First-principles data

Task: estimate the DFT (LDA) result for C4S6 (No. 14) (at 3 GPa).
Answer: hole mass (harmonic mean over directions) 1.345 m_e

Q: What does DFT (LDA) give for potassium palladium selenide (K2PdSe2) (No. 36) (remark: doubtful)?
A: The hole mass (harmonic mean over directions) is 1.558 m_e.

Task: estimate the HSE06+D3(BJ) result for C16H8O3 (No. 19) (remark: doubtful).
Answer: hole mass (harmonic mean over directions) 5.660 m_e

Q: What does DFT-PBEsol give for CsPCl6 (F-43m) (remark: doubtful)?
A: The hole mass (harmonic mean over directions) is 2.672 m_e.

Task: estimate the HSE06+D3 result for C6FCl2N3O6 (No. 5) (at 1.5 GPa) (remark: doubtful).
Answer: hole mass (harmonic mean over directions) 4.158 m_e

Q: What does DFT (LDA) give for calcium manganese oxide (Ca2MnO3) (No. 71) (remark: doubtful)?
A: The hole mass (harmonic mean over directions) is 6.797 m_e.

Q: What does rMS-RPBEl give for Bi2SO5 (No. 1)?
A: The hole mass (harmonic mean over directions) is 0.874 m_e.

Q: What does DFT-PBEsol give for AgInSe2 (P42/m) (+0.5% uniaxial strain along [100]) (remark: doubtful)?
A: The hole mass (harmonic mean over directions) is 0.748 m_e.